DFT results

Calculations on tetragonal Cu2CaGeSe4 (space group I-42m) with HSE yield a calculated smallest direct gap of 1.828 eV.